First-principles data

According to hybrid DFT (HSE06), N on O's site near the interface of amorphous HfO2 on amorphous In2O3 (0.6 Å into the amorphous In2O3 from interface 1) (remark: one site in one model; a metastable level; the glass itself may hold the carrier; includes a wider rearrangement of the stack; this method missed its lab check) has a (+3/+2) charge transition level above the VBM of amorphous In<sub>2</sub>O<sub>3</sub> of 1.92 eV.